{"compound": "Ba2CuSb", "space_group": "Fm-3m", "method": "r2SCAN+rVV10", "theoretical band gap [eV]": 0.55}
{"compound": "CaZrO", "space_group": "P4/nmm, No. 129", "method": "r²SCAN", "total magnetic moment per atom [μ_B/atom]": 0.00}
{"compound": "Sr2OTe", "space_group": "Cmcm, No. 63", "method": "r²SCAN", "crystal density [g/cc]": 4.64, "cohesive energy of the solid [eV per atom]": 4.59}
{"compound": "Zn3TeSe2O4", "space_group": "P21, No. 4", "method": "r2SCAN+rVV10", "crystal density [g/cc]": 5.05, "energy relative to the most stable decomposition products [meV/atom]": 121, "cohesive energy of the solid [eV per atom]": 3.50}
{"compound": "ZnCrRhO4", "space_group": "Imma, No. 74", "method": "r2SCAN+U", "total magnetic moment per atom [μ_B/atom]": 0.00}
{"compound": "Mn22GaB6", "space_group": "Fm-3m", "system": "(111) surface", "method": "r²SCAN", "surface energy σ [J/m2]": 1.99}
{"compound": "(CH3F)2(Cl2)", "space_group": "C2/m, No. 12", "method": "rev-vdW-DF2", "formation energy from the elements [eV per atom]": -0.50}
{"compound": "CrTiMoO6", "space_group": "P42nm, No. 102", "method": "r2SCAN+U", "total magnetic moment per atom [μ_B/atom]": 0.44}
{"compound": "BaGa2BiAs", "space_group": "P21/m, No. 11", "method": "r2SCAN+rVV10", "total magnetic moment per atom [μ_B/atom]": 0.00}
{"compound": "chalcopyrite BeGeAs2", "method": "AFQMC on cohesion (against r2SCAN+rVV10)", "cohesive energy correction ΔE_coh from AFQMC [eV per atom]": -0.14}
{"compound": "G-phase MnAl12", "system": "(1 0 0) face", "method": "r²SCAN", "work function [eV]": 4.02}
{"compound": "LiSi3BO8", "space_group": "P1", "method": "G0W0 with the Bethe-Salpeter equation (from r2SCAN)", "theoretical optical gap E_opt from G_0W_0 plus the Bethe-Salpeter equation [eV]": 8.57, "lowest zero-momentum exciton energy E_X (G0W0/BSE) [eV]": 8.62, "theoretical exciton binding energy E_b accounted for in the optical band gap [eV]": 1.01}
{"compound": "AgGa4P3Se2", "space_group": "P2, No. 3", "method": "r2SCAN+rVV10", "theoretical band gap [eV]": 1.23}
{"compound": "ZnBe2Te3", "space_group": "I-4m2, No. 119", "method": "r2SCAN+rVV10", "crystal density [g/cc]": 5.32, "energy relative to the most stable decomposition products [meV/atom]": 17, "cohesive energy of the solid [eV per atom]": 3.30}
{"compound": "TiIr3", "space_group": "R-3m, No. 166", "method": "r²SCAN", "crystal density [g/cc]": 17.87, "cohesive energy of the solid [eV per atom]": 6.78, "electronic density of states at the Fermi level N(E_F) [per eV per atom]": 1.105}
{"compound": "rutile MnF2", "space_group": "P42/mnm, No. 136", "measured": "formation enthalpy = -189 kcal/mol (298 K)", "method": "r2SCAN+U", "formation energy from the elements [eV per atom]": -2.95}
{"compound": "TaV2C2", "space_group": "C2/m, No. 12", "method": "r²SCAN", "crystal density [g/cc]": 9.18, "energy relative to the most stable decomposition products [meV/atom]": 27, "cohesive energy of the solid [eV per atom]": 7.14, "electronic density of states at the Fermi level N(E_F) [per eV per atom]": 0.42}
{"compound": "Zn2S3", "space_group": "C2221, No. 20", "method": "r2SCAN+rVV10", "formation energy from the elements [eV per atom]": -0.71}
{"compound": "K3LiMg2Mn2Zn7P8Te", "space_group": "Cm, No. 8", "method": "r²SCAN", "total magnetic moment per atom [μ_B/atom]": 0.00}
{"compound": "AlSnN", "space_group": "P-3m1, No. 164", "method": "r2SCAN+rVV10", "total magnetic moment per atom [μ_B/atom]": 0.00}
{"compound": "Sr2YMnO5", "space_group": "P21/m, No. 11", "method": "r2SCAN+U", "total magnetic moment per atom [μ_B/atom]": 0.00}
{"compound": "ZnNi2ZrO5", "space_group": "Pc, No. 7", "method": "r2SCAN+U", "largest atomic magnetic moment [Bohr magnetons]": 1.68, "J_s [T]": 0.00, "E(lowest non-FM order) − E(FM) [meV per magnetic atom]": -80}
{"compound": "NaLaTc2O6", "space_group": "Pmc21", "system": "(111) surface", "method": "r²SCAN", "surface energy σ [J/m2]": 1.45}
{"compound": "NaZnP", "space_group": "P63/mmc, No. 194", "system": "(0001) face", "method": "r²SCAN", "ionization energy [eV]": 2.07}